crystal  space group  method  attenuation length at a wavelength of 30.4 nm from time-dependent DFT [nm]  attenuation length at a wavelength of 58.4 nm from time-dependent DFT [nm]  30.4 nm reflectivity calculated with time-dependent DFT [%]  58.4 nm reflectivity calculated with time-dependent DFT [%]
Cr2MgS8V2  Imm2, #44  r2SCAN  110.1  11.9  0.11  17.2